Simulation summary

1. t-phase Hf₀.₂₅Zr₀.₇₅O₂ (P42/nmc) with 3.12% Sr (cation-site basis) and 1.56% compensating O vacancies (O-site basis), stress-free, Zr₂₄Hf₇SrO₆₃ SQS supercell, one configuration: r²SCAN+rVV10 mean bond distance of O to its bonded neighbours 2.152 Å